{"formula": "non-crystalline Si₃N₄ with 4.3 surface NH₂ and 4.3 surface NH per square nanometer", "case": "MoCl5 adsorbed on a full inhibitor layer of trichloro(propyl)silane (bound by Si(nPr)Cl3 + H* → SiC3H7Cl2* + HCl; 2.6 per nm²), 1.16 nm² cell, gas at 10 Pa", "xc": "transition-state theory on optB88-vdW//r²SCAN+rVV10", "remark": "not checked against measurements; one patch of a glass that a learned potential made; the slab has a lower form; with estimated vibrations", "log10 θeq of the intact molecule at 400 °C, neglecting reactions": -6.4}
{"formula": "gaseous OsS⁺", "case": "sextet, cation of: osmium monosulfide", "xc": "ωB97X-D3(BJ)", "remark": "a ground state's spin is unsure", "charge on the Os atom from Hirshfeld population analysis (HPA) [e]": 0.85, "charge on the S atom from Hirshfeld population analysis (HPA) [e]": 0.15, "Hirshfeld spin density on Os": 3.85, "Hirshfeld spin density on S": 1.15}
{"formula": "reaction Ru(CH3C(O)CC(CH3)O)(acac)* → Ru(acac)* + CH3C(O)CC(CH3)O* on Al-terminated RuAl(100)", "case": "acac: acetylacetonate", "xc": "optB88-vdW//rev-vdW-DF2", "remark": "the same calculation in rev-vdW-DF2 missed its lab check; the barrier may be far too high, as the path may not begin at the reactant's lowest pose", "activation energy from the adsorbed reactant [eV]": 2.56}
{"formula": "otherwise H-covered 4H-SiC(0001) with bilayer steps", "case": "reaction Al(CH3)3(g) → Al(CH3)2* + CH3* (dissociative adsorption; Al(CH3)2 goes to the C atom and CH3 to the Si atom) at an atom of a step's edge and a top atom bonded to it (bare C and bare Si), 2.62 nm² cell", "xc": "rev-vdW-DF2//r²SCAN+rVV10", "remark": "not checked against measurements", "energy of the product relative to the separated reactants [eV]": -3.27}
{"formula": "amorphous In-Ga-Zn oxide (In:Ga:Zn = 3:1:2)", "case": "24 Zn atoms, defect-free, quenched sample 3", "xc": "HSE06 on r²SCAN geometries", "remark": "such values missed their lab check; a learned potential made the glass", "average absolute nuclear quadrupole coupling constant C_Q of ⁶⁷Zn across all sites [MHz]": 24.6, "site-averaged magnitude of the ⁶⁷Zn NMR quadrupolar coupling C_Q (18 sites with 4 O in the first coordination shell) [MHz]": 24.6, "site-averaged magnitude of the ⁶⁷Zn NMR quadrupolar coupling C_Q (5 sites with 5 O in the first coordination shell) [MHz]": 19.9}
{"formula": "amorphous mixed oxide of indium, gallium and zinc in the atomic proportions 5:1:3", "case": "Zn atom (bonded to 4 O; 3.85 Å from the defect) at an O vacancy (charge 0; the missing O was bonded to 3 In and 1 Ga; nearest metals In at 2.0 Å, In at 2.1 Å, In at 2.3 Å, Ga at 2.6 Å and In at 3.5 Å)", "xc": "r²SCAN", "remark": "not checked against measurements; a learned potential made the glass; it may ionize in a larger cell; with the core hole its sign may differ", "Zn 1s XPS binding energy shift (initial-state approximation) referenced to the mean of all Zn sites in the defect-free film [eV]": -0.01, "initial-state Zn 1s core-level shift (CLS) from the same atom's binding energy in the pristine structure [eV]": -0.03}
{"formula": "IGZO", "sg": "P2/m, #10", "case": "Ag incorporated on the Ga sublattice (Ag_Ga), with its cations ordered, net spin 0 μB at charge 0 and 1 μB at charge -1", "xc": "HISS", "remark": "such values missed their lab check", "ΔE_rel at q = 0, initial geometry q = -1 [eV]": 1.03, "Huang–Rhys factor on the q = 0 potential energy surface, starting from the q = -1 structure": 21, "effective phonon frequency ħΩ for charge state 0 in the 0/-1 configuration coordinate diagram [meV]": 45, "ΔE_rel at q = -1, initial geometry q = 0 [eV]": 1.12, "Huang–Rhys factor on the q = -1 potential energy surface, starting from the q = 0 structure": 24, "effective phonon frequency ħΩ for charge state -1 in the 0/-1 configuration coordinate diagram [meV]": 42}
{"formula": "reaction of adsorbed NH₃ with adsorbed O to form adsorbed NH₂ and OH on the N-terminated (10-11) surface of ε-TaN", "xc": "harmonic transition-state theory on rev-vdW-DF2", "remark": "this method missed its lab check on barriers", "log10 of the site-normalized forward rate constant in s⁻¹ at unit coverages, 200 °C": 4.4, "log10 of the site-normalized forward rate constant in s⁻¹ at unit coverages, 300 °C": 5.8, "log10 of the site-normalized forward rate constant in s⁻¹ at unit coverages, 400 °C": 6.7, "log10 kb (s⁻¹ per site, unit coverages) at 300 °C": 5.2}
{"formula": "(101) face of alpha-cristobalite SiO₂ carrying 4.9 hydroxyls per square nanometre as single silanols", "case": "O atom (in C2H6GaO3; bonded to H and O; accepting 2 H bonds from O, donating an H bond to O) of the adsorbed product of the step O-GaMe2* + O3 → O-GaMe(CH2-OOOH)* (earlier: GaMe3 binds at O-H and loses Me as CH4), coverage 0.61 per nm²", "xc": "r²SCAN on r²SCAN+rVV10 geometries", "remark": "the product may have lower forms", "ground-state partial charge on O from Bader analysis [e]": -0.69, "atoms-in-molecules (AIM) charge on O with the core vacancy present and its charge counted [e]": -0.46, "Bader electron gain ΔN of the adsorbate in response to core ionization (overestimates the transferred charge)": 0.13}
{"formula": "amorphous mixed oxide of indium, gallium and zinc in the atomic proportions 1:1:2", "case": "O atom (bonded to 1 In and 3 Zn at 1.90 to 2.24 Å), defect-free, quenched sample 4", "xc": "HSE06 on r²SCAN geometries", "remark": "such values missed their lab check; a learned potential made the glass", "nuclear quadrupole coupling constant C_Q of ¹⁷O [MHz]": 3.45}
{"formula": "gas-phase dissociation ZnMeF⁺ → ZnMe⁺ + F", "xc": "ωB97M-V//ωB97X-D3(BJ)", "remark": "not checked against measurements", "fragmentation energy at 0 K [eV]": 2.09}
{"formula": "reaction Rh(C2H4)(Cp)* → Rh(Cp)* + C2H4* on Si-terminated MnP-type RhSi(011) (axes b < a < c)", "xc": "harmonic transition-state theory on r²SCAN+rVV10//rev-vdW-DF2", "remark": "the same calculation in rev-vdW-DF2 missed its lab check on barriers", "log10 kf(200 °C) in s⁻¹": 8.0, "log10 kf(300 °C) in s⁻¹": 9.1, "log10 kf(400 °C) in s⁻¹": 9.9, "log10 kb (s⁻¹ per site, unit coverages) at 300 °C": 2.9}
{"formula": "gas-phase reaction ZrCp2Cl2 + HF → ZrCpFCl2 + CpH", "xc": "transition-state theory on ωB97M(2)//PBE0-D3(BJ)", "remark": "not checked against measurements; the barrier from the reactants' complex may be much higher", "log10 of the pseudo-first-order rate coefficient (s⁻¹) at 200 °C under 100 Pa of the co-reactant": -8.6, "log10 of the pseudo-first-order rate coefficient (s⁻¹) at 300 °C under 100 Pa of the co-reactant": -6.6, "log10 of the pseudo-first-order rate coefficient (s⁻¹) at 400 °C under 100 Pa of the co-reactant": -5.3}
{"formula": "gas-phase bond fission of SbS₂ yielding SbS + S", "xc": "B2GP-PLYP-D3(BJ)//ωB97X-D3(BJ)", "remark": "not checked against measurements", "bond dissociation energy D_0 [eV]": 2.42}
{"formula": "reaction Rh(MeCp)* → Rh* + (MeCp)* on Rh(111)", "xc": "r²SCAN+rVV10//rev-vdW-DF2", "remark": "the same calculation in rev-vdW-DF2 missed its lab check; DFT didn't follow the whole path; the slab's lower magnetic state isn't used", "activation energy from the adsorbed reactant [eV]": 0.97}
{"formula": "amorphous mixed oxide of indium, gallium and zinc in the atomic proportions 4:2:3", "case": "16 Ga atoms, defect-free, quenched sample 5", "xc": "r²SCAN", "remark": "not checked against measurements; a learned potential made the glass", "atom-to-atom spread (1σ) of the initial-state Ga 1s shift [eV]": 0.22, "lowest initial-state Ga 1s BE shift relative to the site average [eV]": -0.62, "maximum initial-state Ga 1s binding-energy shift relative to the mean over these atoms [eV]": 0.31}